Crystal & Space group & Theory & Result \\
\hline
HgAl4As4S & R3m & HISS & calculated E_g (direct) 2.474 eV; m_h* (harmonic average over directions) 0.280 m₀ \\
tetragonal V8Pd & I4/mmm, #139 & MS-PBEl & calculated band gap E_g 0.00 eV \\